{"formula": "Os3Nb2Si", "sg": "P6_3/mmc, no. 194", "xc": "r2SCAN", "density [g/cc]": 14.20, "decomposition energy (negative if stable) [meV per atom]": 147, "cohesive energy [eV/atom]": 7.23, "density of states at the Fermi level [per eV per atom]": 1.01}